DFT results

Compound & Symmetry & Case & Method & Remark & Result \\
\hline
TaRu & - & (010) surface slab, roughly 10 Å in thickness, outermost Ru sites occupied by Co & HSE & doubtful & workfunction 4.99 eV \\
beta-KP2SbSe6 & P21 & neutral P vacancy (site 2 of 2), 40-atom cell & EV93 & - & net spin magnetisation per cell 1 Bohr magnetons; maximum atom-resolved spin moment 0.355 Bohr magnetons \\
monoclinic In5As3S3 & Pm & neutral sulfur vacancy (2-fold site), simulation box of 33 atoms & DD-RSH-CAM & - & computed largest Eg near the Fermi energy 0.784 eV; computed energy gap between occupied and unoccupied states 0.784 eV \\
tetragonal GdCu2Ge2 (100) & I4/mmm & t_film = 8.1 Å & GGA-PBEsol & - & surface energy 1.60 J m-2 \\
KInO2 & R-3m & Zn substituting for In, 1 in 7 & DD-RSH-CAM & - & computed largest Eg near the Fermi energy 3.578 eV; computed energy gap between occupied and unoccupied states 0.000 eV; net spin magnetisation per cell 1 Bohr magnetons; maximum atom-resolved spin moment 0.189 Bohr magnetons \\
monoclinic NaScGe2O6 (001) & C2/c & t_film = 10.7 Å & r2SCAN+D3(BJ)-ATM & - & computed VBM–CBM gap 2.28 eV \\
monoclinic NbSn3S8 & C2/m & 2D slab, layer number N = 1 & r2SCAN+D3(BJ) & - & DOS near EF (about ±0.2 eV) 0.164 states/eV per atom \\
triclinic Ga6AlAs5Sb2 & P1 & substitutional silicon impurity at the antimony site (next to 3 Al and 1 Ga), sublattice concentration 1/6 & r²SCAN & - & cell parameter a 4.076 Å; lattice parameter b 4.076 Å; cell parameter along the c axis 23.63 Å; average distance from the impurity site to the 4 nearest atoms 2.397 Å; relative change in volume per atom -1.531 % \\
trigonal PdAuSnBi & P3m1 & neutral gold antisite on the palladium site, simulation box of 36 atoms & HISS & - & DOS near EF (about ±0.4 eV) 0.350 states/eV per atom \\
rhombohedral YScN2 (10-10) & R-3m & t_film = 3.8 Å & r2SCAN+SOC & - & ionization energy 3.57 eV \\
Ni3Si & I4/mmm & neutral Ni vacancy (site 3 of 3), 32-atom cell, Ni-rich & HSE & doubtful: it includes the strain energy of another functional's geometry & defect formation energy 0.71 eV \\
tetragonal LaScIn & P4/nmm & - & r²SCAN & - & DOS near EF (about ±0.4 eV) 1.151 states/eV per atom \\
monoclinic In2Sb4Te9 & Cm & 2D slab, layer number N = 1 & r2SCAN+D3(BJ) & - & E_f -0.15 eV/atom \\
delta-LiAlO2 & - & substitutional zinc impurity at the aluminum site, sublattice concentration 1/10 & vdW-DF-cx & doubtful: it includes the strain energy of another functional's geometry & substitutional energy 5.79 eV \\
La2SiO5 & P21/c & Sc substituting for La (8-fold site), 1 in 8 & r²SCAN & - & substitutional energy 1.49 eV \\
LuIr3B2 & P6/mmm & Sc substituting for Lu, 1 in 6 & AM05 & doubtful: it includes the strain energy of another functional's geometry & substitutional energy 0.29 eV \\
monoclinic PtTe5 (100) & P2/m & t_film = 10.2 Å & r²SCAN & - & workfunction 4.90 eV \\
Ba2Fe2OSe2F2 & I4/mmm & (100) surface, 4.1 Å film & r²SCAN & - & magnetic moment 0.89 μB/atom \\
trigonal SrAl2Ge2O8 (10-11) & P-3 & t_film = 11.9 Å & r2SCAN+D3(BJ)-ATM & - & conduction band minimum below the vacuum level 3.57 eV \\
orthorhombic ordered Si0.5Ge0.25Sn0.25 & Fmm2 & - & r²SCAN & - & atomic volume 25.4 A^3/atom \\
monoclinic Hf3Ta2S2Se8 & Cm & neutral hafnium vacancy (site 3 of 3), simulation box of 30 atoms & r2SCAN+D3(BJ) & - & mean outward NN displacement Δr around the defect 0.002 Å; largest atomic shift in the host crystal 0.325 Å \\
stannite Cu2CdSnSe4 & I-42m & Na substituting for Sn, 1 in 4 & PET-MAD-S 1.6 (machine-learned potential) & - & substitutional energy 0.60 eV \\
hexagonal YNbN2 & P63/mmc & substitutional zirconium impurity at the niobium site, sublattice concentration 1/8 & MVS & - & DOS near EF (about ±0.4 eV) 0.126 states/eV per atom \\
monoclinic PdAu2Zn6 (100) & C2/m & t_film = 16.7 Å & optPBE-vdW & doubtful: it includes the strain energy of another functional's geometry & surface energy 1.08 J m-2 \\